Simulation summary

Task: estimate the MACE-MPA-0 (machine-learned potential) result for orthorhombic LaLuS3 [Cmcm].
Answer: lowest optical phonon at the zone centre (negative if imaginary) 51.03 cm⁻¹